| Compound | Space group | Case | Functional | Remark | Result |
|---|---|---|---|---|---|
| rhombohedral YTi3Al8 | R3m, rhombohedral | - | MACE-MPA-0 (machine-learned potential) | - | energy of formation -0.35 eV per atom |
| tetragonal ZrNiGe2 | P4/nmm, tetragonal | - | r²SCAN+rVV10 | - | volume 16.0 Å³ per atom |
| orthorhombic Ag2AsS3 | Imm2, orthorhombic | ε_biax = -3% in the (100) plane | optB88-vdW | - | mean in-plane stress, positive in tension -1.805 GPa |
| ZrPtS3Te | P3m1 | - | HSE06 | - | density of states within about 0.2 eV of the Fermi level 0.151 states/eV per atom |
| rhombohedral Pb3MgZnTe5 | R3m, rhombohedral | - | HSE06 | - | volume 30.6 Å³ per atom |
| hexagonal Sn2CGe | P63mc, hexagonal | - | PET-MAD-S 1.6 (machine-learned potential) | - | shear modulus (Hill average) 37.33 GPa; Young's modulus (Hill average) 95.40 GPa; elastic constant C11 116.4 GPa; elastic constant C12 44.49 GPa; elastic constant C13 41.01 GPa; elastic constant C33 164.1 GPa |
| orthorhombic NiAl3 | Pmmm, orthorhombic | - | rev-vdW-DF2 | doubtful | mean Fermi velocity 7.280 10⁵ m/s |
| Ca3PdAg2 | P4/mmm | - | PET-MAD-S 1.6 (machine-learned potential) | - | lowest optical phonon at the zone centre (negative if imaginary) 59.36 cm⁻¹ |